First-principles data

Rh (space group Fm-3m), large monolayer island on the (110) surface, unreconstructed, Wulff shape at 0 K from the step along [1-10], the step along [1-12] and the step along [001] by r²SCAN+rVV10 on rescaled PBEsol geometries (remark: this method missed its lab check; not converged with the slab's thickness or the k-mesh; run without spin, though a magnetic state lies lower; sensitive to numerical error, as the lowest step costs so little) => island shape anisotropy (largest width over smallest width) 14.88, fraction of the island perimeter made up of steps along [1-10] 92 %, fraction of the island perimeter made up of steps along [1-12] 8 %, fraction of the island perimeter made up of steps along [001] 0.0 %